Calculated properties

## Mg₂TiZr [P4mm, #99]
OFR2 results
theoretical band gap: 0.00 eV

## AlGa₃N₄ [Pmm2, #25]
TASK results
theoretical band gap: 3.50 eV
experiment: Al0.25Ga0.75N (alloy, amorphous): optical gap 4.1 eV (film, from transmission cutoff near 300 nm, UV-visible transmission)

## KLiSe [P4/nmm, #129]
DFT-HSE06 results
theoretical band gap: 3.68 eV

## CsRbGeBr4 [I4mm], +2% biaxial strain in the (110) plane, other dimensions held
DFT-PBEsol results
energy relative to the unstrained cell: 3.387 meV/atom
mean in-plane stress, positive in tension: 0.696 GPa

## W2GaC [R3m], +2.4% biaxial strain in the (0001) plane
DFT-HSE06 results
lowest optical phonon at the zone centre (negative if imaginary): 114.3 cm⁻¹

## AgCuZnSnSe4 [I-4]
DFT-r2SCAN results
lattice constant a: 5.834 Å
lattice constant c: 11.59 Å
density: 5.651 g/cm³
mean distance to the nearest neighbour: 2.476 Å

## CGaLi [F4̄3m, #216]
PET-OMat-S+D3(BJ) (machine-learned potential) results
lowest optical phonon at the zone centre (negative if imaginary): 447.5 cm⁻¹

## Nb₆PtV [Pm3̄, #200]
DFT (LDA) results
density of states within about 0.2 eV of the Fermi level: 1.362 states/eV per atom